Simulation summary

compound; case; functional; remark; segregation energy relative to a substitutional site in bulk Mo (negative = favorable segregation) [eV]
Mn at the Σ13 (510)[001] symmetric tilt grain boundary in bcc Mo; substituting for Mo 2.2 Å from the boundary plane, one solute atom per 0.76 nm²; r²SCAN; this method missed its lab check; -0.12